DFT results

[rVV10] C10H8N2 (P2_1/c), +1% uniaxial strain along [001] (remark: doubtful): hole mass (harmonic mean over directions) = 3.736 m_e
[rVV10] SiF4 (tetrafluorosilane) (C2/c), on the lattice of GeF4 (remark: doubtful): hole mass (harmonic mean over directions) = 7.136 m_e
[DFT (PBEsol)] LiGaSe2 (P-4m2) (remark: doubtful): hole mass (harmonic mean over directions) = 0.438 m_e
[PBEsol+D3] Mg5PbSe4Te2 (P3m1): hole mass (harmonic mean over directions) = 0.521 m_e
[EV93] PbZrO3 (PZO) (Amm2), +3% shear strain between [100] and [010]: hole mass (harmonic mean over directions) = 0.655 m_e
[DFT-LDA] In3GaSe3S (R3m), +3.6% shear strain between [11-20] and [0001]: hole mass (harmonic mean over directions) = 0.131 m_e
[rev-vdW-DF2] W4SeTe7 (Pm) (remark: doubtful): hole mass (harmonic mean over directions) = 1.451 m_e
[DFT-LDA] AlInZn3S6 (R3), on the lattice of Zn3InAlSe6: hole mass (harmonic mean over directions) = 0.991 m_e
[r2SCAN+D3(BJ)] As2SSe2 (C2/m): hole mass (harmonic mean over directions) = 0.443 m_e, median energy of the optical transitions = 3.119 eV
[optB88-vdW] MoTa2O8 (Cmm2): hole mass (harmonic mean over directions) = 2.287 m_e
[DFT (PBEsol)] CaTiAs2O8 (C2/m) (remark: doubtful): hole mass (harmonic mean over directions) = 3.074 m_e
[r2SCAN+D3(BJ)] InHgTeI (P3m1), +1.6% biaxial strain in the (0001) plane, other dimensions held: hole mass (harmonic mean over directions) = 0.349 m_e, energy relative to the unstrained cell = 3.181 meV/atom, mean in-plane stress, positive in tension = 0.841 GPa